Computed values

[rev-vdW-DF2] adlayer of chd on Ru(101̄5), 1.69 nm² cell, chd: 1,3-cyclohexadiene (remark: a forced packing, past saturation): WF at 3.5 per nm² = 3.50 eV, Bader net charge per adsorbed species (mean) at 3.5/nm² = -0.44 e
[DFT (r2SCAN)] Al1 Pt1 in P2₁3, free-standing 1.18 nm diameter [111] nanowire, 64 atoms per unit cell, composition Al₃₂Pt₃₂ (remark: this method missed its lab check on elements' work functions): WF = 4.68 eV